aqueous cleavage of the Si-O bond of Si(OSi(OH)3)F2-OSi(OH)3 (a cluster model of SiO2) by OH⁻, 3 extra explicit H2O, [etchant] = 1 M, associative pathway | PBE0-D3(BJ)/SMD//B3LYP-D4 (remark: this method missed its lab check) | ΔG_RC relative to isolated reactants (T = 25 °C): -51.2 kJ mol⁻¹ | ΔG_TS1 referenced to the separate reactants (Si–O bond making and H transfer, T = 25 °C): -28.1 kJ mol⁻¹ | ΔG_IM relative to the sum of the isolated reactants (adduct intermediate, T = 25 °C): -60.8 kJ mol⁻¹ | ΔG‡(TS2) with respect to the separated reactants for Si–O bond scission at 25 °C: -11.8 kJ mol⁻¹ | Gibbs free energy change from the separated reactants to the product complex at 25 °C: -47.2 kJ mol⁻¹
the aqueous cleavage of the In-As bond of InCl2(H2O)-AsH2 (a cluster model of InAs) by HBr, 3 further explicit waters, etchant at 1 mol/L, its parts already together, a path on which the metal first binds the new group | ωB97M-V/C-PCM//B3LYP-D4 (remark: this method missed its lab check; includes the metal's uptake of water; the metal may hold too few waters) | ΔG_RC relative to isolated reactants (T = 25 °C): 20.7 kJ mol⁻¹ | Gibbs free energy of the first transition state (In-Br bond formation) relative to the separated reactants at 25 °C: 32.7 kJ mol⁻¹ | ΔG(INT1) at 25 °C relative to separated reactants (scissile bond intact, incoming non-water ligand coordinated to the metal): -9.2 kJ mol⁻¹ | ΔG of TS2 vs. separated reactants (H transfer, 25 °C): 46.7 kJ mol⁻¹ | Gibbs free energy of the second intermediate (bond intact, new non-water ligand on the metal) relative to the separated reactants at 25 °C: -11.4 kJ mol⁻¹ | free energy of the third transition state (In-As bond breaking) with respect to the isolated reactants at 25 °C: -10.8 kJ mol⁻¹
wet-etch reaction in which aqueous H3PO4 cleaves the P-O bond of PO(OH)2-OSi(OH)3 (a molecular model of phosphosilicate glass), 3 additional explicit water molecules, 1 M etchant, direct pathway without adduct formation | PBE0-D3(BJ)/SMD//B3LYP-D4 (remark: this method missed its lab check) | ΔG_RC relative to isolated reactants (T = 25 °C): -23.7 kJ mol⁻¹ | Gibbs energy of the transition state relative to the separated reactants (P-O forms, P-O breaks and H transfer, 25 °C): 130.7 kJ/mol | Gibbs free energy change from the separated reactants to the product complex at 25 °C: -2.8 kJ mol⁻¹
the aqueous cleavage of the Si-Si bond of Si(OH)3-SiH3 (a cluster model of silicon) by OH⁻, 2 further explicit waters, etchant at 1 mol/L, associative path | PBE0-D3(BJ)/SMD//B3LYP-D4 (remark: this method missed its lab check) | ΔG_RC relative to isolated reactants (T = 25 °C): -27.8 kJ mol⁻¹ | ΔG_TS1 referenced to the separate reactants (Si–O bond making and H transfer, T = 25 °C): 25.0 kJ mol⁻¹ | Gibbs free energy of the first intermediate (adduct) relative to the separated reactants at 25 °C: 8.2 kJ mol⁻¹ | free energy of the Si–Si cleavage transition state TS2 at 25 °C relative to the reactants at infinite separation: 8.6 kJ mol⁻¹ | relative free energy of the bond-cleaved second intermediate bearing a new group on its center (25 °C, sum of isolated reactants set to zero): -28.1 kJ mol⁻¹ | relative Gibbs energy of the third transition state (hydrogen transfer, 25 °C, separated reactants = 0): -26.5 kJ mol⁻¹
Si–Si bond rupture in aqueous medium with OH⁻ as the etching species (silicon represented by the cluster SiH2(OH)–SiH(SiH3)2), 3 additional explicit water molecules, 1 M etchant, direct pathway without adduct formation | LC-ωPBE-D3(BJ)/SMD//B3LYP-D4 (remark: this method missed its lab check) | ΔG_RC relative to isolated reactants (T = 25 °C): -12.2 kJ mol⁻¹ | Gibbs free energy of TS1 (Si–O formation, Si–Si cleavage and H transfer) relative to the separated reactants at 25 °C: 62.7 kJ mol⁻¹ | Gibbs free energy of the intermediate (bond cleaved, new group on the central atom) relative to the separated reactants at 25 °C: -7.7 kJ mol⁻¹ | ΔG of TS2 vs. separated reactants (H transfer, 25 °C): -1.5 kJ mol⁻¹ | Gibbs free energy change from the separated reactants to the product complex at 25 °C: -81.9 kJ mol⁻¹
Zn–O cleavage by HF(aq) in Zn(OH)(H2O)2–OZn(OH)(H2O)2 (In, Ga, Zn or Sn oxide model cluster, e.g. for IGZO or ITO), 3 additional explicit water molecules, 1 M etchant, pathway in which the metal first binds the incoming group | LC-ωPBE-D3(BJ)/SMD//B3LYP-D4 (remark: this method missed its lab check; includes the metal's uptake of water; the metal may hold too few waters; forms with a further bridge, which can be much lower, were left out) | ΔG_RC relative to isolated reactants (T = 25 °C): -31.0 kJ mol⁻¹ | Gibbs free energy of the first transition state (Zn-F bond formation) relative to the separated reactants at 25 °C: -17.7 kJ mol⁻¹ | G_rel of the intermediate after coordination of a new non-water ligand to the metal and before bond cleavage (25 °C, reference: separated reactants): -33.4 kJ mol⁻¹ | ΔG‡(TS2) with respect to the separated reactants for Zn–O bond scission at 25 °C: 6.7 kJ mol⁻¹ | Gibbs free energy change from the separated reactants to the product complex at 25 °C: -25.0 kJ mol⁻¹
reaction of the silicon oxynitride model cluster Si(NHSiH3)2(OH)-OSiH3 with aqueous HF2⁻ to break the Si–O bond, 3 extra explicit H2O, [etchant] = 1 M, associative pathway | ωB97M-V/SMD//B3LYP-D4 (remark: this method missed its lab check) | ΔG_RC relative to isolated reactants (T = 25 °C): 19.9 kJ mol⁻¹ | Gibbs free energy of the first transition state (Si-F bond formation) relative to the separated reactants at 25 °C: 41.5 kJ mol⁻¹ | ΔG_IM relative to the sum of the isolated reactants (adduct intermediate, T = 25 °C): 27.6 kJ mol⁻¹ | ΔG(TS2, Si–O cleavage + H transfer) vs. separated reactants at 25 °C: 45.6 kJ mol⁻¹ | Gibbs free energy change from the separated reactants to the product complex at 25 °C: 3.0 kJ mol⁻¹
scission of the Si-N bond of Si(NHSiH3)2(OH)-NHSiH3 (a Si3N4 model cluster) by H2PO4⁻ in aqueous solution, 3 extra explicit H2O, [etchant] = 1 M, associative pathway | PBE0-D3(BJ)/SMD//B3LYP-D4 (remark: this method missed its lab check) | ΔG_RC relative to isolated reactants (T = 25 °C): 7.0 kJ mol⁻¹ | ΔG_TS1 referenced to the separate reactants (Si–O bond making and H transfer, T = 25 °C): 52.1 kJ mol⁻¹ | Gibbs free energy of the first intermediate (adduct) relative to the separated reactants at 25 °C: 35.2 kJ mol⁻¹ | Gibbs free energy change from the separated reactants to the second intermediate, an adduct, at 25 °C: 20.2 kJ mol⁻¹ | ΔG‡(TS2) with respect to the separated reactants for Si–N bond scission at 25 °C: 29.3 kJ mol⁻¹ | Gibbs free energy change from the separated reactants to the product complex at 25 °C: -32.5 kJ mol⁻¹